the reaction Mo(NH3)F2* → Mo(NH3)F* + F* on Mo/N-terminated β-Mo2N(001) by RPBE//rev-vdW-DF2 → E_a from the adsorbed reactant 0.85 eV
scission of the Si–O bond in the borosilicate glass model cluster SiF3-OB(OH)2 by aqueous HF2⁻, 3 further explicit waters, etchant at 1 mol/L, associative path by PBE0-D3(BJ)/SMD//B3LYP-D4 (remark: this method missed its lab check; no saddle was found, so a constrained structure stands in for it) → ΔG of TS1 for Si-F bond formation at 25 °C with respect to the separate reactants 19.7 kJ mol⁻¹
corundum (alumina), N interstitial, charge -1, C1 symmetry by DFT-r2SCAN → length of the defect's N-O bond 1.494 angstrom, total spin magnetic moment 0 μ_B
atomic F adsorbed on bare wurtzite ZnO(10-10), coverage 0.75 per nm² by rev-vdW-DF2//r2SCAN+rVV10 (remark: not checked against measurements; a self-trapped state could be lower; the gap nearly closes, so it's sensitive to the cell and method) → E_ads (negative for stable adsorption) -3.09 eV, E(adsorbate/surface) − E(surface) − ½E(F2) -1.91 eV
c-silicon, Cl interstitial adjacent to a S substitutional, charge 0, spin 1/2, about Cs symmetry, nucleus: Si with 1 Cl at 2.09 Å and 3 Si at 2.32 to 2.34 Å, 4.77 Å from the atom with the most spin by DFT-HSE06 → Voronoi spin population of the atom 0.051 electrons, PAW-sphere s spin population of the atom 0.002 electrons, p-orbital spin population in the atom's PAW sphere 0.020 electrons
amorphous SiO2 surface with an OH density of 4.1 nm⁻², reaction O-H* + HfCl4 → O-HfCl3* + HCl at a full inhibitor layer of butanoic acid (bound by nPrCOOH + OH* → C4H7O2* + H2O; 3.4 per nm²), less one molecule per cell,, 1.45 nm² cell, gas at 10 Pa by transition-state theory on optB88-vdW//r2SCAN+rVV10 (remark: not checked against measurements; one patch of a glass that a learned potential made; the separated products may be too high; the slab has a lower form; with estimated vibrations) → Arrhenius activation energy for product desorption into the gas phase at 250 °C 0.52 eV, common logarithm of k_des in s⁻¹ for the volatile product at 250 °C 10.6
InGaZnO4 in the amorphous state, O atom (bonded to 1 In, 1 Ga and 1 Zn; 3.55 Å from the defect) at interstitial H (charge -1; as a hydroxyl; nearest metals Zn at 2.2 Å, Ga at 2.4 Å, Ga at 2.6 Å, In at 2.7 Å and Ga at 3.1 Å) by DFT-r2SCAN (remark: such values missed their lab check; a learned potential made the glass; the structure isn't a minimum in HSE06; metals trap two of the electrons, and in HSE06 such forms are almost never as stable as charge +1; includes a lasting rearrangement of the glass) → ¹⁷O quadrupolar coupling constant C_Q 5.93 MHz, EFG asymmetry parameter η 0.68
S substituting for Al at the coincidence interface of Al-terminated θ-CuAl2(001) with O-terminated α-quartz SiO2(0001), substituting for Al 1.3 Å from the interface plane, one solute atom per 1.08 nm², matched at 3:5 surface cells, rotated by 15°, SiO2 strained by 3.5% and -0.4% by DFT-r2SCAN (remark: not checked against measurements; an idealized interface, with no sites tried inside the SiO2; the partner has distorted; the solute relaxes over 1 Å off that site) → ΔE_seg from a substitutional site in bulk CuAl2 (negative = attractive) -1.08 eV